OsAl [Pm-3m], free-standing 0.43 nm thick (111) film, 5 atomic layers, both faces Al-terminated, 300 K, current along [1-21] by RPBE on rescaled r2SCAN geometries (remark: not checked against measurements; functionals differ widely on its moments) → width-normalized ballistic conductance at ΔEF = -0.2 eV 6.19 G₀/nm, width-normalized ballistic conductance at ΔEF = -0.1 eV 6.29 G₀/nm, width-normalized ballistic conductance at ΔEF = +0.1 eV 5.23 G₀/nm, width-normalized ballistic conductance at ΔEF = +0.2 eV 4.73 G₀/nm
gas-phase ion-pair formation e⁻ + CoFCl(tmeda) → CoF(tmeda)⁺ + Cl⁻ + e⁻, tmeda: tetramethylethylenediamine by ωB97M-V//ωB97X-D3(BJ) (remark: not checked against measurements) → 0 K thermochemical limit for the reaction 6.26 eV